With HSE, we obtain for a (10-10)-oriented film of RhK2F6 (approximately 10 Å thick) a net magnetic moment μ of 0.11 μ_B/atom. Calculations on an atomically thin sheet of monoclinic MnCdCl4 (C2/m) (2-layer stack) with LDA+U yield a net magnetic moment μ of 0.83 μ_B/atom.